Calculated properties

[HSE06 on r²SCAN geometries] a-GaZnO (Ga:Zn = 1:5), Zn atom (bonded to 4 O; 3.53 Å from the defect) at an O vacancy (charge +2; the missing O was bonded to 2 Ga and 1 Zn; nearest metals Ga at 1.9 Å, Zn at 2.2 Å, Zn at 3.3 Å, Zn at 3.5 Å and Zn at 3.5 Å) (remark: such values missed their lab check; a learned potential made the glass; includes a lasting rearrangement of the glass; the sign means little, as η is near 1): ⁶⁷Zn quadrupolar coupling constant C_Q = -22.8 MHz
[HSE06 on r²SCAN geometries] a-InGaO (In:Ga = 1:1), O atom (bonded to 3 In and 1 Ga; 3.56 Å from the defect) at an O vacancy with one H 2.4 Å away (charge -1; as H on metal; the missing O was bonded to 1 In and 2 Ga; the metals nearest to the vacant site are Ga at 1.3 Å, In at 1.9 Å, Ga at 2.2 Å, Ga at 3.6 Å and In at 3.6 Å) (remark: such values missed their lab check; a learned potential made the glass; metals trap two of the electrons, and in HSE06 such forms are almost never as stable as charge +1): NQCC C_Q for ¹⁷O = 1.92 MHz
[r²SCAN+rVV10 with HSE06 band edges] In3AlAs4 (P-43m), Se on As's site, an ordered alloy (remark: this method missed its lab check): maximum stable charge state = 1 e, q_min (lowest stable charge state) = 0.00 e
[TASK on r²SCAN geometries] bulk AlSb (F-43m) in which 3.12% of the aluminum sites are occupied by magnesium (impurity density 5.4×10²⁰ cm⁻³), non-SOC calculation, ordered array of charge-neutral dopants, undoped r2SCAN+rVV10 cell parameters (remark: not checked against measurements): E_VBM − EF (pristine host, rigid bands, equal hole concentration) = 0.181 eV, rigid-band density of states at the Fermi level of the undoped host at the same hole concentration = 4.5e+21 per eV per cm³
[LAK on r²SCAN geometries] amorphous multicomponent oxide with In, Ga and Zn cations in a mole ratio of 1:4:1, Ga atom (bonded to 4 O; 3.30 Å from the defect) at an O vacancy holding one H (charge -1; as H on metal; the missing O was bonded to 3 Ga; nearest metals Ga at 1.5 Å, Ga at 2.1 Å, Ga at 2.4 Å, Ga at 3.7 Å and Ga at 3.8 Å) (remark: such values missed their lab check; a learned potential made the glass; metals trap two of the electrons, and in HSE06 such forms are almost never as stable as charge +1): ⁷¹Ga quadrupole coupling constant (C_Q) = 27.0 MHz
[PBE0-D3(BJ)/SMD//B3LYP-D4] cleavage of the Hf–O bond by H3PO4 in water for the Hf(OH)3-OHf(OH)3 cluster model of HfO2, 2 extra explicit H2O, [etchant] = 1 M, incoming ligand coordinates to the metal first (remark: this method missed its lab check; includes the metal's uptake of water; the metal may hold too few waters; forms with a further bridge, which can be much lower, were left out): Gibbs free energy of the reactant complex relative to the separated reactants at 25 °C = -73.5 kJ/mol, ΔG‡(TS1) vs. separated reactants (Hf–O formation, 25 °C) = -53.4 kJ/mol, Gibbs free energy of the first intermediate (bond intact, new non-water ligand on the metal) relative to the separated reactants at 25 °C = -64.5 kJ/mol, ΔG(IM2) relative to isolated reactants (bond unbroken, new metal-bound group other than H₂O, T = 25 °C) = -112.9 kJ/mol, G(TS3, H transfer) − G(isolated reactants) at 25 °C = -99.9 kJ/mol, ΔG(separated reactants → Int3, 25 °C) with the bond unbroken and a new metal-bound group other than H₂O = -114.3 kJ/mol
[r²SCAN with a full core hole] a-GaZnO (Ga:Zn = 1:2), O atom (neighbours Ga at 1.85 Å (which has 4 O), Ga at 1.91 Å (3 O), Zn at 1.94 Å (4 O); 3.21 Å from the defect) at an O vacancy (charge 0; the missing O was bonded to 3 Ga; nearest metals Ga at 1.4 Å, Ga at 1.7 Å, Ga at 2.4 Å, Zn at 3.4 Å and Zn at 3.7 Å) (remark: such values missed their lab check; a learned potential made the glass; includes a lasting rearrangement of the glass): O K-edge XAS onset shift vs. the same atom in the defect-free structure = -0.18 eV, O K-edge XAS spectral centroid relative to that of the same atom in the absence of the defect = 0.09 eV
[LAK on r²SCAN geometries] amorphous In-Ga-Zn oxide (In:Ga:Zn = 10:1:1), O atom (bonded to 4 In; 3.08 Å from the defect) at an O vacancy holding one H (charge -1; as H on metal; the missing O was bonded to 2 In and 1 Ga; nearest metals In at 1.6 Å, In at 2.1 Å, Ga at 2.4 Å, Zn at 3.6 Å and In at 3.9 Å) (remark: such values missed their lab check; a learned potential made the glass; it may ionize in a larger cell; metals trap two of the electrons, and in HSE06 such forms are almost never as stable as charge +1): NQCC C_Q for ¹⁷O = -2.79 MHz
[HSE] HfO2/SiO2 gate stack on Si(110), Si atom (bonded to 4 O at 1.58 to 1.68 Å; 2.8 Å from the defect's centre; 1.5 Å into the amorphous SiO2 from the SiO2/HfO2 interface nearest the channel's upper face) at an O vacancy (charge +2; 0.6 Å into the amorphous SiO2 from the SiO2/HfO2 interface nearest the channel's upper face) in a stack (remark: one small model of the interface; includes a wider rearrangement of the stack): ground-state intrinsic atomic orbital (IAO) charge on the silicon atom = 1.78 e
[ωB97M-V with measured sublimation enthalpies] the reaction WH2Cp2(g) + 4/17 (CH3)3CNH2(g) → W(s) + 62/17 CH3CCH(g) + 2/17 N2(g) (remark: this method missed its lab check): ΔHr at 298 K = 4.40 eV
[LAK on r²SCAN geometries] amorphous In-Zn oxide (In:Zn = 1:2), Zn atom (bonded to 4 O; to 5 O without the defect; 2.94 Å from the defect) at an O vacancy (charge +2; the missing O was bonded to 2 In and 2 Zn; nearest metals In at 2.4 Å, Zn at 2.5 Å, Zn at 2.7 Å, In at 2.8 Å and Zn at 2.9 Å) (remark: such values missed their lab check; a learned potential made the glass; includes a lasting rearrangement of the glass): ⁶⁷Zn quadrupolar coupling constant C_Q = 20.3 MHz
[HSE06 on r²SCAN geometries] amorphous multicomponent oxide with In, Ga and Zn cations in a mole ratio of 3:2:1, O atom (bonded to 2 In and 2 Ga at 1.90 to 2.27 Å), defect-free, melt-quenched sample 3 (remark: such values missed their lab check; a learned potential made the glass; the sign means little, as η is near 1): NQCC C_Q for ¹⁷O = 3.13 MHz
[PBEsol ΔSCF on r²SCAN+rVV10 geometries] amorphous SiO2 with 4.1 OH per nm², C atom (bonded to 2 H, O and C; one of 4 alike) of intact adsorbed Hf(OEt)4, coverage 0.34 per nm² (remark: its lab check passed, but had no case like this; one small patch, and a learned potential made the glass; the surface is metastable, as it has a lower form; at best metastable, as a reacted form is lower): C 1s core-level binding energy (CLBE, from the surface's pre-adsorption vacuum level, aligned to one measured peak) = 291.85 eV
[r²SCAN+rVV10] hydroxylated α-Al2O3(0001), with 15.3 bridging OH per nm², band of the rock of CH3 bonded to Si (the 2nd highest in wavenumber of 3 such; 2 modes per cell) at the reacting site before the step O-SiMe3* + TiCl4 → O-TiCl3* + SiMe3Cl (earlier: SiMe3(NMe2) binds at O-H and loses NMe2 as HNMe2), 1.4 nm² cell (remark: such values missed their lab check in r2SCAN+rVV10): lower end of the band's harmonic frequency range = 758 1/cm, highest harmonic frequency in the band = 762 1/cm
[r²SCAN + T-matrix] GaAs, point defect Cl_As, neutral, Cl relaxed off-center (remark: not checked against measurements; rough, as an atom is too loosely held to be harmonic): minimum resonant phonon-scattering frequency, sharp or broad, from the phase shifts δ(ω) = 1.1 THz
[r²SCAN] Sn at the Ru(0001)/Ti(0001) coincidence interface, one solute per 1.01 nm² of interface, lattice-matched at 16:13 surface cells with a 13.9° twist, mismatch strain of 2.2% and 2.2% taken up by Ti (remark: this method missed its lab check; an idealized interface, with no sites tried inside the Ti; the conductor would break within itself first): Δ(2γ_int) per solute atom in the Rice-Wang model, solute on the Ru fracture surface (negative = embrittling) = -1.89 eV, work of separation with solute minus that without, per area (solute on the Ru side of the fracture) = -0.30 J/m^2
[ωB97X-D3(BJ)] gas-phase silylation Ti(CH3)2Cp2 + SiH4 → Ti(SiH3)(CH3)2Cp + CpH: Ti-Si bond length in the first product (bond formed by the reaction) = 2.56 Å, Mayer bond order between the newly bonded Ti and Si atoms in the first product = 0.89, partial atomic charge (Hirshfeld) on Ti in product 1 = 0.36 e, length of the newly formed H–C bond in the second product = 1.11 Å, Mayer bond order of the new H-C bond in the second product = 0.92
[HISS] one F atom replacing one O atom in a-Ga2O3, 3-fold O site, pre-defect bonds to Ga of 1.81/1.87/1.92 Å (remark: a learned potential made the glass; not checked against measurements; one site in one model): Fermi level, counted upwards from the conduction band minimum, at which the ion takes two electrons and parts into a neutral O vacancy and a distant ion (charge +1) = -0.33 eV
[PBEsol ΔSCF on r²SCAN geometries] cubic Y2O3 (Ia-3), Ge on Y's site next to Si on Y's site, charge 0, on the Y site with 6 O at 2.25 to 2.33 Å and the Y site with 6 O at 2.28 Å, atom: O with 1 Si at 1.65 Å and 2 Y at 2.46 to 2.54 Å, 1.6 Å from the defect (remark: such values missed their lab check): O 1s XPS chemical shift relative to the defect-free host = 0.33 eV
[r²SCAN] AlN, S_N–Zn_Al, charge 0, atom: S with 3 Al at 2.18 to 2.23 Å and 1 Zn at 2.25 Å, part of the defect: ground-state q_Bader(S) = -1.57 e
[HISS] a Si dangling bond (backed by two Si and one O) with added S near the interface of SiO2 on Si0.75Ge0.25(001) strained to Si, 0.8 Å into the Si0.75Ge0.25 from interface 2 (remark: one site in one model; the site was built around H, so may be tight; a lower structure may be missing; the passivant also bonds to other atoms; not checked against measurements): energy released on binding a free S atom, with the defect in charge state +1 both before and after = 3.02 eV, energy released on binding a free S atom, with the defect in charge state 0 both before and after = 2.83 eV, energy released on binding a free S atom, with the defect in charge state -1 both before and after = 3.72 eV, Eb vs. free S atom (EF = EV of Si0.75Ge0.25, positive when bound) = 3.02 eV, binding energy with respect to free atomic sulfur for a mid-gap Fermi level in Si0.75Ge0.25 (positive means favourable) = 2.86 eV, S binding energy Eb (free-atom reference, positive if bound, EF at the Si0.75Ge0.25 CBM) = 3.44 eV
[ωB97M-V//ωB97X-D3(BJ)] VCl3···CH3Cl product complex formed by gas-phase abstraction from VCl4 by CH3, in the S = 1 spin state (remark: not checked against measurements): relative enthalpy at 298 K (vs. separated reactants) = -177.7 kJ/mol
[HSE] C (Fd-3m), Be on C's site next to Mg on C's site, charge +1, spin 1/2, about Cs symmetry: summed spin population Σρ(Be) = 0.00 electrons, summed spin population Σρ(C) = 0.94 electrons, summed spin population Σρ(Mg) = 0.05 electrons
[r²SCAN] bare GaP(110), recoil ejection of Ga from the surface, kick along the outward normal to the Ga atom, which has 3 Ga-P bonds to the surface and lies 0.60 Å below the highest atom, 1.25 nm² cell at 0 K: mean Ga–P anchoring bond length, pre-kick = 2.31 Å, pre-kick Bader charge of the kicked Ga = 0.79 e, mean Bader charge ⟨q_P⟩ of its bonding partners before the recoil = -0.79 e
[RPBE] a regular Hf-O bond near the interface of amorphous HfO2 on amorphous SiO2 (model 2), 0.9 Å into the amorphous HfO2 from interface 1, total charge 0, reaction: among the atoms of Hf-O + H2, a step that breaks Hf-O and H-H and forms Hf-O, Hf-H, Hf-O and O-H (remark: one path at one site in one model; a more direct path may be much lower; may include a change elsewhere in the stack; the end differs between HSE06 and r2SCAN; not checked against measurements): reverse barrier = 0.16 eV
[GGA-PBEsol] Zr monomer on Rh(110) (remark: the same calculation in r2SCAN+rVV10 missed its lab check on metal adatoms; the adatom is metastable, as it's lower once it enters or rearranges the surface): adatom adsorption energy E_ads (gas-phase atom as zero, negative if bound) = -8.727 eV
[r²SCAN+rVV10 on rescaled rev-vdW-DF2 geometries] single scandium atom in place of Si in the top plane of the Mo/Si-terminated tetragonal MoSi2 (110) surface (remark: the same calculation in rev-vdW-DF2 missed its lab check on pure metals): Sc_Si defect formation energy with chemical potentials from solid Sc and solid Si = -0.36 eV, energy change on moving the impurity to this site from an equivalent site 4.5 Å below the surface = -1.59 eV
[LDA on r²SCAN+rVV10 geometries] polar Pca2_1 Hf0.5Zr0.5O2(001) slab between the (110) faces of two molybdenum electrodes shorted together, 8 cation planes thick, ordered alloy, bcc Mo strained to fit the film, abrupt single-domain model, polarization counted from cubic fluorite, with 1/6 O added for each outermost cation at its top interface, at the top electrode (remark: the same calculation in r2SCAN+rVV10 missed its lab check; includes any change in the interface's bonding): change in electron Schottky barrier height on polarization reversal (P away from minus toward the electrode) = -0.22 eV
[PBEsol ΔSCF on HSE06 geometries] o-Hf0.5Zr0.5O2(100)/a-SiO2 heterostructure, O atom (bonded to 1 Si at 1.59 Å and 1 Hf at 2.03 Å with an angle of 100°; 4.5 Å from the defect's centre; 0.8 Å into the amorphous SiO2 from the interface) at an O vacancy (charge 0; 0.4 Å into the orthorhombic Hf0.5Zr0.5O2 from the interface) in a stack (remark: atoms' shifts narrowly missed their lab check; one small model of the interface; the alloy is an ordered stand-in; includes this model's interface dipole): ΔEB(O 1s) relative to the mean defect-free o-Hf0.5Zr0.5O2 line = -0.31 eV, initial-state part of the O 1s shift relative to the mean line inside the orthorhombic Hf0.5Zr0.5O2 without the defect = -1.09 eV, core-hole screening contribution to the O 1s BE shift, referenced to the average over interior sites of defect-free o-Hf0.5Zr0.5O2 = 0.78 eV
[HSE] As on Al's site near the interface of Al2O3 on cation-terminated In0.5Ga0.5As(001), 2.1 Å into the amorphous Al2O3 from interface 1, the upper cation-terminated (001) face of In0.5Ga0.5As against Al2O3, at a site bonded to 6 O (remark: one site in one model): integrated spin density in charge state +1 = 1 Bohr magnetons, shortest bond length of the As atom, to O, charge state +1 = 1.822 Å, intrinsic atomic orbital charge, As atom, q = +1 = 1.63 e, highest Hirshfeld atomic spin density, on As, q = +1 = 0.29 Bohr magnetons
[HSE] Si-site Al near the boundary between SiO2 and polar-face 4H-SiC, within the 4H-SiC layer, 1.4 Å from its C-polar (000-1) face adjoining SiO2 at interface 2, site bonded to 4 C (remark: one site in one model; this method missed its lab check): C-13 Fermi-contact coupling constant of the atom with the highest spin density, charge state 0 = 36.5 MHz
[a mean-field microkinetic model on rev-vdW-DF2 (worse than guessing on published processes)] Mo(η3-C3H5)Cp(CO)2/purge/O2/purge sequence for thermal ALD of Mo on Mo(111), doses: 10 Pa for 2 s then 100 Pa for 10 s, with 5 s purges (remark: this model missed its lab check; the growth of metal is probably false, as such processes give oxides; the precursor already loosens a ligand as it lands; the model has no sink for the precursor's carbon, so any that stays limits growth; saturation is unsure, as dense layers rebuild the surface; no growth of Mo, with solid MoO2 favoured; that may be false, as this functional puts deposition too far uphill): net per-cycle Mo growth at 100 °C = 0.00 atoms/nm², net per-cycle Mo growth at 200 °C = 0.00 atoms/nm²